Computed values

With G0W0@ωB97X-D3(BJ)//ωB97X-D3(BJ), we obtain for gaseous BMe2(tBu) (name: (tert-butyl)dimethylborane) a binding energy of occupied level 7 (counted from the highest, with levels of like energy grouped) of 14.0 eV, a binding energy of occupied level 8 (counted from the highest, with levels of like energy grouped) of 14.3 eV, a binding energy of occupied level 9 (counted from the highest, with levels of like energy grouped) of 14.7 eV, a binding energy of occupied level 10 (counted from the highest, with levels of like energy grouped) of 15.1 eV, a binding energy of occupied level 11 (counted from the highest, with levels of like energy grouped) of 16.0 eV and a binding energy of occupied level 12 (counted from the highest, with levels of like energy grouped) of 18.5 eV.
With G0W0@ωB97X-D3(BJ)//ωB97X-D3(BJ), we obtain for gaseous Sc(SMe)3 (name: tris(methanethiolato)scandium) (remark: not checked against measurements) a binding energy of occupied level 7 (counted from the highest, with levels of like energy grouped) of 14.9 eV, a binding energy of occupied level 8 (counted from the highest, with levels of like energy grouped) of 15.2 eV, a binding energy of occupied level 9 (counted from the highest, with levels of like energy grouped) of 15.6 eV, a binding energy of occupied level 10 (counted from the highest, with levels of like energy grouped) of 19.7 eV, a binding energy of occupied level 11 (counted from the highest, with levels of like energy grouped) of 20.1 eV and a binding energy of occupied level 12 (counted from the highest, with levels of like energy grouped) of 23.9 eV.